According to SOGGA, tetragonal GaMg₂AgO₄ (I4̄2m) has a volume of 13 Å³ per atom. At the r2SCAN+rVV10 level, trigonal VZrS₃Te (P3m1) shows a volume of 22 Å³ per atom. At the DFT (r2SCAN) level, triclinic AgCuPbGeS₃Se (P1) shows a volume of 23 Å³ per atom. At the MACE-MPA-0 (machine-learned potential) level, triclinic SnAu₂GeAs₂ (P1) shows a volume of 25 Å³ per atom. According to hybrid DFT (HSE06), Co2TaSi3 (P-4m2) has a volume of 14 Å³ per atom. At the DFT (r2SCAN) level, rhombohedral Ga₃InSb₂As₂ (R3m) shows a volume of 27 Å³ per atom. According to SG4, YRu2GeAs (I4mm) has a volume of 17 Å³ per atom. At the r2SCAN+rVV10 level, WMoSSe3 (Pmn21) shows a volume of 20 Å³ per atom.